Simulation summary

PbCdSeTe (R3m, rhombohedral) by PET-OMat-S (machine-learned potential) -> lowest optical-branch frequency at the BZ center (negative for an imaginary mode) 43.45 cm-1
wurtzite SiC, under biaxial strain of -2% in the (11-20) plane by MEAM (force field) -> lowest optical-branch frequency at the BZ center (negative for an imaginary mode) 222.4 cm-1
Ti2PtPdSi4 (Pm, monoclinic) by PET-MAD-S 1.6 (machine-learned potential) -> lowest optical-branch frequency at the BZ center (negative for an imaginary mode) 71.70 cm-1
calcite-type GaBO3 by PBEsol -> lowest optical-branch frequency at the BZ center (negative for an imaginary mode) 214.7 cm-1, one-third of the trace of the high-frequency dielectric tensor 3.715, zero-frequency electronic refractive index (directional average) 1.927, Δn (ne − no) -0.110
grattarolaite (Fe3PO7) (R3m), -2.25% biaxial strain in the (0001) plane by PET-OMat-S (machine-learned potential) (remark: not the ground state) -> lowest optical-branch frequency at the BZ center (negative for an imaginary mode) -40.70 cm-1
hexagonal BN, under biaxial strain of +0.75% in the (0001) plane by LDA -> lowest optical-branch frequency at the BZ center (negative for an imaginary mode) 43.13 cm-1
PNbS4 (I-4), +1% biaxial strain in the (001) plane by PBE -> lowest optical-branch frequency at the BZ center (negative for an imaginary mode) 96.11 cm-1
ordered Ga0.75Al0.25As0.75Sb0.25 (Pmm2, orthorhombic) by GFN1-xTB (tight binding) -> lowest optical-branch frequency at the BZ center (negative for an imaginary mode) 18.49 cm-1
CdZnTe2 (P-4m2), +1.6% uniaxial strain along [001], other dimensions held by PBE -> lowest optical-branch frequency at the BZ center (negative for an imaginary mode) 47.35 cm-1
PtCoNiSi6 (P3m1, trigonal) by SevenNet-0 (machine-learned potential) -> lowest optical-branch frequency at the BZ center (negative for an imaginary mode) 35.06 cm-1
GaAlAsSb (R3m), on the lattice of GaAlPSb by r2SCAN -> lowest optical-branch frequency at the BZ center (negative for an imaginary mode) 52.03 cm-1
cubic Na2S, under biaxial strain of +1.6% in the (001) plane by RPBE -> lowest optical-branch frequency at the BZ center (negative for an imaginary mode) 179.0 cm-1
Fe2Co4ZnSi (R-3m, rhombohedral) by PET-OMat-S (machine-learned potential) -> lowest optical-branch frequency at the BZ center (negative for an imaginary mode) 146.6 cm-1
ordered AlP0.75As0.25 (P-4m2, tetragonal) by GFN1-xTB (tight binding) -> lowest optical-branch frequency at the BZ center (negative for an imaginary mode) 75.58 cm-1
Sn3CGe2 (P3m1) by PET-OMat-S (machine-learned potential) -> lowest optical-branch frequency at the BZ center (negative for an imaginary mode) 35.45 cm-1
InAl2P3 (P3m1, trigonal), under biaxial strain of -2.4% in the (0001) plane by PBEsol -> lowest optical-branch frequency at the BZ center (negative for an imaginary mode) 60.58 cm-1, one-third of the trace of the high-frequency dielectric tensor 8.997